Computed values

Q: What does DFT (r2SCAN) give for Al2VO5(001) (Cmcm) (9.6 Å thick layer)?
A: The net magnetization is 0.12 Bohr magnetons per atom.

Task: estimate the DFT (r2SCAN) result for the (100) surface of PtCu3 (I4/mmm) (9.3 Å film) (remark: doubtful).
Answer: electronic density of states near the Fermi level (within about 0.2 eV) 0.276 states/eV per atom

Task: estimate the SevenNet-l3i5 (machine-learned potential) result for V_Fe⁰ in MnFe2CoNi8 (P4/mmm) (48-atom cell, chemical potentials of the pure elements).
Answer: defect formation enthalpy ΔH_f 1.20 eV

Q: What does DFT (PBEsol) give for La3TiBi5 (P63/mcm) (remark: doubtful)?
A: The electronic density of states near the Fermi level (within about 0.4 eV) is 0.444 states/eV per atom.

Q: What does MACE-MPA-0 (machine-learned potential) give for LiLuS2(101) (I41/amd) (9.5 Å thick layer)?
A: The surface energy per unit area is 0.53 J/m^2.

Q: What does mBEEF give for Cd2HgS2Se(010) (Imm2) (4.2 Å thick layer)?
A: The E_vac − E_CBM is 4.02 eV.

Q: What does DFT (PBEsol) give for RbK2I3 (Immm)?
A: The polycrystalline shear wave velocity is 1.313 km/s and the Debye temperature from elastic constants is 122.7 K.

Q: What does DFT (PBEsol) give for BaMnP(100) (P4/nmm) (3.8 Å thick layer)?
A: The WF is 3.30 eV.

Task: estimate the DFT (r2SCAN) result for Be_Si in Fe3Si (Fm-3m) (1 of 8 replaced).
Answer: cell length a 5.613 Å, average nearest-neighbor distance at the 8-coordinate dopant site 2.397 Å and per-atom volume change ΔV/V_0 -0.430 %

Q: What does hybrid DFT (HSE06) give for Sc2Ag2SnS6 (C2/m) (remark: doubtful: it includes the strain energy of another functional's geometry)?
A: The formation energy per atom is -1.13 eV/atom.

Q: What does DFT (r2SCAN) give for As_Sb⁰ (site 2 of 2) in Ga7P4AsSb2 (Cm) (28 atoms/cell)?
A: The average outward displacement of the defect's nearest neighbors is -0.126 Å and the maximum host-atom displacement Δr_max is 0.150 Å.

Task: estimate the DFT (PBEsol) result for Heusler Co2MnGa(110) (4.0 Å thick layer).
Answer: WF 4.68 eV

Task: estimate the r2SCAN+rVV10 result for Ni3CuS8 (R-3) (remark: doubtful: the cells may be in different spin or electronic states, so their differences needn't come from the stated change).
Answer: electronic density of states near the Fermi level (within about 0.4 eV) 0.631 states/eV per atom

Task: estimate the r2SCAN+D3(BJ)+SOC result for the (11-20) surface of MgZrSe2 (P63/mmc) (9.3 Å film).
Answer: WF 3.56 eV

Task: estimate the DFT (PBEsol) result for LuAlO3 (Pm-3m).
Answer: electron effective mass 0.43 m₀

Q: What does r2SCAN+SOC give for Pt4AuCu(110) (P4/mmm) (3.9 Å thick layer)?
A: The surface energy per unit area is 1.94 J/m^2.

Task: estimate the DFT (r2SCAN) result for V_Fe⁰ in Be12Fe (I4/mmm) (Be-rich environment, 52 atoms per supercell).
Answer: defect formation enthalpy ΔH_f 2.52 eV

Q: What does BEEF-vdW give for V_O⁰ (next to 3 Mg and 3 Ni) in Mg5Ni3O8 (R-3m) (32 atoms/cell)?
A: The total magnetization of the cell is 10.1 μB and the highest spin moment of any atom is 1.525 μB.

Task: estimate the hybrid DFT (HSE06) result for Pd substituting for Pt (4-fold site) in Sr2Pt3AgSn4 (P-4m2) (1 in 12).
Answer: electronic density of states near the Fermi level (within about 0.4 eV) 0.373 states/eV per atom

Q: What does N12 give for Si_Ge in Fe6BGe2 (P-62m) (1 of 6 replaced) (remark: doubtful: it includes the strain energy of another functional's geometry)?
A: The substitutional energy is -0.75 eV.

Task: estimate the SCAN+rVV10 result for a neutral Zr vacancy (next to 6 Mg and 6 Zr) in Mg4Zr5 (I4/mmm) (27-atom cell) (remark: doubtful: the average over energy may be far from the value at the Fermi level itself, and can even change the other way).
Answer: electronic density of states near the Fermi level (within about 0.4 eV) 0.981 states/eV per atom

Q: What does DFT (PBEsol) give for TaPt3Ni(001) (C2/c) (4.4 Å thick layer)?
A: The calculated electronic band gap is 0.00 eV.

Q: What does hybrid DFT (HSE06) give for the (010) surface of CdHgS2 (Pmc21) (14.3 Å film)?
A: The surface energy per unit area is 0.20 J/m^2.

Task: estimate the rVV10 result for P substituting for S (next to 1 Mo and 2 Ti) in TiMo2S3Se3 (Cm) (1 in 9).
Answer: electronic density of states near the Fermi level (within about 0.4 eV) 0.398 states/eV per atom